First-principles data

| formula | case | theory | remark | stable charge state at the VBM of amorphous InGaZnO4 [e] | stable charge state at the CBM of amorphous InGaZnO4 [e] |
|---|---|---|---|---|---|
| C on O's site near the interface of amorphous SiO2 on amorphous InGaZnO4 (model 2) | 4.0 Å into the amorphous InGaZnO4 from interface 1 | HISS | one site in one model; shallow levels aren't counted; includes a wider rearrangement of the stack | 4 | -2 |
| N_O point defect close to the interface of amorphous Al2O3 on amorphous InGaZnO4 | in the amorphous InGaZnO4, 0.2 Å away from interface 1 | r²SCAN | one site in one model; shallow levels aren't counted; includes a wider rearrangement of the stack | 4 | -1 |